First-principles data

- amorphous InGaZnO4 of low density (5.53 g/cm³), O atom (bonded to 3 In; 3.74 Å from the defect) at interstitial H (charge -1; as a hydroxyl; nearest metals Zn at 2.3 Å, In at 2.5 Å, In at 2.6 Å, In at 3.0 Å and Ga at 3.5 Å): HSE06 on r2SCAN geometries (remark: such values missed their lab check; a learned potential made the glass; metals trap two of the electrons, and in HSE06 such forms are almost never as stable as charge +1; includes a lasting rearrangement of the glass) ¹⁷O NMR quadrupolar coupling parameter C_Q 4.89 MHz